GdBr2Cl [C2/m] by r2SCAN+rVV10 -> bulk modulus K 11 GPa